When orthorhombic CdCu3S3Se in Pmm2, no. 25 is calculated with PET-OMAD-S (machine-learned potential), the energy of formation is -0.26 eV per atom.